Within ωB97M-V//ωB97X-D3(BJ), gaseous SiH3CH2SiH2 (remark: not checked against measurements) is found to have an adiabatic IP (cation undergoes rearrangement) of 6.51 eV.

Within CCSD(T)//ωB97X-D3(BJ), gaseous Zn(NHtBu) (name: (tert-butylamido)zinc) (remark: not checked against measurements; the ion is at best metastable) is found to have an adiabatic IP of 7.30 eV.

Within PBE0-D3(BJ)//ωB97X-D3(BJ), gaseous BEt2 (name: diethylboron) is found to have an adiabatic IP of 5.92 eV.

Within ωB97M-V//ωB97X-D3(BJ), gaseous C4H6F (SMILES F[C]1CCC1) (remark: not checked against measurements) is found to have an adiabatic IP of 6.98 eV.

gaseous IrH3 (name: iridium trihydride) was studied in r2SCAN-D4//ωB97X-D3(BJ) (remark: not checked against measurements), where its adiabatic IP equals 8.90 eV, its VEA equals 0.47 eV, its AEA equals 0.84 eV and its anion VDE equals 2.19 eV.

gaseous RuCp(SiH3) (name: (cyclopentadienyl)(silyl)ruthenium) was studied in ωB97M-V//ωB97X-D3(BJ) (remark: not checked against measurements), where its adiabatic IP (cation undergoes rearrangement) equals 6.42 eV.

Within B2GP-PLYP-D3(BJ)//ωB97X-D3(BJ), gaseous SiClBr2 (name: dibromochlorosilyl radical) is found to have an adiabatic IP of 7.65 eV.

gaseous WCl5(OH) (name: pentachloro(hydroxo)tungsten) was studied in r2SCAN-D4//ωB97X-D3(BJ) (remark: not checked against measurements), where its adiabatic IP equals 9.80 eV, its VEA equals 3.30 eV, its AEA equals 3.59 eV and its anion VDE equals 3.71 eV.